DFT results

[PBEsol] YAlN2 [No. 166]: C13 = 97.50 GPa, C33 = 417.9 GPa, C44 = 107.0 GPa